Simulation summary

Formula  Case  Theory  Remark  Result
the gas-phase silylation PtCl2(CO)2 + Si2H6 → Pt(SiH3)Cl(CO)2 + SiH3Cl  -  transition-state theory with Eckart tunneling on r2SCAN-D4//ωB97X-D3(BJ)  not checked against measurements; a far lower saddle may exist  log10 of the rate constant in cm³ molecule⁻¹ s⁻¹ (100 °C, high-pressure limit) -30.6; log10 of the rate constant in cm³ molecule⁻¹ s⁻¹ (200 °C, high-pressure limit) -27.2; log10 of the rate constant in cm³ molecule⁻¹ s⁻¹ (300 °C, high-pressure limit) -25.0; log10 of the rate constant in cm³ molecule⁻¹ s⁻¹ (400 °C, high-pressure limit) -23.4
gas-phase silylation SiHCl3 + SiHCl3 → SiHCl2SiCl3 + HCl  -  transition-state theory with Eckart tunneling on PW6B95-D3(BJ)//ωB97X-D3(BJ)  not checked against measurements  log10 of the rate constant in cm³ molecule⁻¹ s⁻¹ (100 °C, high-pressure limit) -51.1; log10 of the rate constant in cm³ molecule⁻¹ s⁻¹ (200 °C, high-pressure limit) -43.4; log10 of the rate constant in cm³ molecule⁻¹ s⁻¹ (300 °C, high-pressure limit) -38.3; log10 of the rate constant in cm³ molecule⁻¹ s⁻¹ (400 °C, high-pressure limit) -34.7
the gas-phase reaction Hf(CH3O)(MeCp)2(CH3) + HOSiH2OSiH2OH → Hf(OSiH2OSiH2OH)(MeCp)2(CH3) + CH3OH  second reactant: a molecular model of a pair of neighbouring silanols; surface modeled: silica  transition-state theory with Eckart tunneling on r2SCAN-D4//ωB97X-D3(BJ)  not checked against measurements; a proton relay through the neighboring OH wasn't searched, and can be far lower; overstated, as the saddle lies below the reactants  log10 of the rate constant in cm³ molecule⁻¹ s⁻¹ (100 °C, high-pressure limit) -15.0; log10 of the rate constant in cm³ molecule⁻¹ s⁻¹ (200 °C, high-pressure limit) -15.7; log10 of the rate constant in cm³ molecule⁻¹ s⁻¹ (300 °C, high-pressure limit) -16.1; log10 of the rate constant in cm³ molecule⁻¹ s⁻¹ (400 °C, high-pressure limit) -16.4
the gas-phase protolysis CoCp2 + HI → CoCpI + CpH  -  transition-state theory with Eckart tunneling on ωB97M-V//ωB97X-D3(BJ)  this method missed its lab check on rates; needs a change of spin, so may be far slower  log10 of the rate constant in cm³ molecule⁻¹ s⁻¹ (100 °C, quartet path, high-pressure limit) -21.4; log10 of the rate constant in cm³ molecule⁻¹ s⁻¹ (200 °C, quartet path, high-pressure limit) -19.5; log10 of the rate constant in cm³ molecule⁻¹ s⁻¹ (300 °C, quartet path, high-pressure limit) -18.2; log10 of the rate constant in cm³ molecule⁻¹ s⁻¹ (400 °C, quartet path, high-pressure limit) -17.3
gas-phase reaction CH3C(O)OH + SiH(OSiH3)3 → H2 + Si(OSiH3)3(OC(O)(CH3))  second reactant: a molecular model of a hydride; surface modeled: silica  transition-state theory with Eckart tunneling on r2SCAN-D4//ωB97X-D3(BJ)  not checked against measurements  log10 of the rate constant in cm³ molecule⁻¹ s⁻¹ (100 °C, high-pressure limit) -24.6; log10 of the rate constant in cm³ molecule⁻¹ s⁻¹ (200 °C, high-pressure limit) -22.7; log10 of the rate constant in cm³ molecule⁻¹ s⁻¹ (300 °C, high-pressure limit) -21.4; log10 of the rate constant in cm³ molecule⁻¹ s⁻¹ (400 °C, high-pressure limit) -20.5
SiBr4 + AlCl3 → SiBr3Cl + AlBrCl2 (gas-phase ligand exchange)  -  transition-state theory with Eckart tunneling on PBE0-D3(BJ)//ωB97X-D3(BJ)  not checked against measurements  log10 of the rate constant in cm³ molecule⁻¹ s⁻¹ (100 °C, high-pressure limit) -21.9; log10 of the rate constant in cm³ molecule⁻¹ s⁻¹ (200 °C, high-pressure limit) -20.4; log10 of the rate constant in cm³ molecule⁻¹ s⁻¹ (300 °C, high-pressure limit) -19.4; log10 of the rate constant in cm³ molecule⁻¹ s⁻¹ (400 °C, high-pressure limit) -18.7
gas-phase HCl activation by CuI through oxidative addition to yield CuHClI  -  transition-state theory with Eckart tunneling on PBE0-D3(BJ)//ωB97X-D3(BJ)  the same calculation in ωB97M-V missed its lab check on rates; needs a change of spin, so may be far slower; may be far slower at low pressure; a path in another spin may be far faster  log10 of the rate constant in cm³ molecule⁻¹ s⁻¹ (100 °C, triplet path, high-pressure limit) -41.6; log10 of the rate constant in cm³ molecule⁻¹ s⁻¹ (200 °C, triplet path, high-pressure limit) -35.2; log10 of the rate constant in cm³ molecule⁻¹ s⁻¹ (300 °C, triplet path, high-pressure limit) -30.9; log10 of the rate constant in cm³ molecule⁻¹ s⁻¹ (400 °C, triplet path, high-pressure limit) -27.9
the gas-phase reaction Hf(MeCp)2(CH3)2 + Si(OH)(NH2)3 → Hf(OSi(NH2)3)(MeCp)(CH3)2 + MeCpH  second reactant: a molecular model of a silanol on nitride; surface modeled: silicon nitride; MeCpH: 1-methylcyclopentadiene  transition-state theory with Eckart tunneling on PBE0-D3(BJ)//ωB97X-D3(BJ)  not checked against measurements; part of the path wasn't followed, so the barrier may be higher  log10 of the rate constant in cm³ molecule⁻¹ s⁻¹ (100 °C, high-pressure limit) -23.4; log10 of the rate constant in cm³ molecule⁻¹ s⁻¹ (200 °C, high-pressure limit) -22.1; log10 of the rate constant in cm³ molecule⁻¹ s⁻¹ (300 °C, high-pressure limit) -21.2; log10 of the rate constant in cm³ molecule⁻¹ s⁻¹ (400 °C, high-pressure limit) -20.5
gas-phase reaction Si(OCH3)3(CH2CH2CH3) + cyclo[OSiH2OSiH2OSiH2OSiH2] → Si(OCH3)2(CH2CH2CH3)(OSiH2OSiH2OSiH2OSiH2OCH3)  second reactant: a molecular model of a siloxane ring of four Si; surface modeled: silica  transition-state theory with Eckart tunneling on r2SCAN-D4//ωB97X-D3(BJ)  not checked against measurements  log10 of the rate constant in cm³ molecule⁻¹ s⁻¹ (100 °C, high-pressure limit) -29.8; log10 of the rate constant in cm³ molecule⁻¹ s⁻¹ (200 °C, high-pressure limit) -27.2; log10 of the rate constant in cm³ molecule⁻¹ s⁻¹ (300 °C, high-pressure limit) -25.5; log10 of the rate constant in cm³ molecule⁻¹ s⁻¹ (400 °C, high-pressure limit) -24.2
gas-phase reaction between VOCl3 and atomic H yielding VOCl2 and HCl by abstraction  -  transition-state theory with Eckart tunneling on CCSD(T)//ωB97X-D3(BJ)  not checked against measurements; a lower saddle may exist; its basis overbinds saddles with such heavy atoms, so the barrier is probably too low  log10 of the rate constant in cm³ molecule⁻¹ s⁻¹ (100 °C, high-pressure limit) -13.0; log10 of the rate constant in cm³ molecule⁻¹ s⁻¹ (200 °C, high-pressure limit) -12.4; log10 of the rate constant in cm³ molecule⁻¹ s⁻¹ (300 °C, high-pressure limit) -11.9; log10 of the rate constant in cm³ molecule⁻¹ s⁻¹ (400 °C, high-pressure limit) -11.5
gas-phase H2 activation by RhCl3 through oxidative addition to yield RhH2Cl3  -  transition-state theory with Eckart tunneling on PW6B95-D3(BJ)//ωB97X-D3(BJ)  the same calculation in ωB97M-V missed its lab check on rates; a ground state's spin is unsure; one step's saddle wasn't found in DFT; a far lower saddle may exist; may be far slower at low pressure; another path may be far faster  log10 of the rate constant in cm³ molecule⁻¹ s⁻¹ (100 °C, high-pressure limit) -14.2; log10 of the rate constant in cm³ molecule⁻¹ s⁻¹ (200 °C, high-pressure limit) -13.7; log10 of the rate constant in cm³ molecule⁻¹ s⁻¹ (300 °C, high-pressure limit) -13.3; log10 of the rate constant in cm³ molecule⁻¹ s⁻¹ (400 °C, high-pressure limit) -13.0
MoOCl3 + SiH(CH3)3 → MoH(O)Cl2 + SiCl(CH3)3 (gas-phase ligand exchange)  -  transition-state theory with Eckart tunneling on PW6B95-D3(BJ)//ωB97X-D3(BJ)  not checked against measurements  log10 of the rate constant in cm³ molecule⁻¹ s⁻¹ (100 °C, high-pressure limit) -18.7; log10 of the rate constant in cm³ molecule⁻¹ s⁻¹ (200 °C, high-pressure limit) -18.0; log10 of the rate constant in cm³ molecule⁻¹ s⁻¹ (300 °C, high-pressure limit) -17.6; log10 of the rate constant in cm³ molecule⁻¹ s⁻¹ (400 °C, high-pressure limit) -17.3